Within LAK, V4C2AsCl [P-6m2] is found to have a calculated bandgap energy of 0.00 eV. In2GaB2Sb5 [Imm2] was studied in DFT-PBE, where its calculated bandgap energy equals 0.00 eV. In3Al3N5P [P3m1] (lattice parameters set to Ga3Al3N5P values) was studied in DFT-r2SCAN, where its calculated bandgap energy equals 0.00 eV. Mn3Fe2RuAs3 [Amm2] ([100] axis strained uniaxially by +1.6%) was studied in DFT-PBE, where its calculated bandgap energy equals 0.00 eV.